When a vacancy on N's site in wurtzite AlN (P63mc) (charge +1) is calculated with HSE06 (partly with r2SCAN force constants) + T-matrix (remark: not checked against measurements; the defect's scattering is probably a little low; a charged defect's resonance can depend on the cell's size; a lower structure may have been missed; this charge state may not be the stable one), the minimum resonant phonon-scattering frequency, sharp or broad, from the phase shifts δ(ω) is 5.2 THz.

We ran HSE06 (partly with r2SCAN force constants) + T-matrix on interstitial Si in alpha-Ga2O3 (R-3c) (charge +4) (remark: not checked against measurements; the defect's scattering is probably a little low; a charged defect's resonance can depend on the cell's size) and found that its minimum resonant phonon-scattering frequency, sharp or broad, from the phase shifts δ(ω) is 3.1 THz.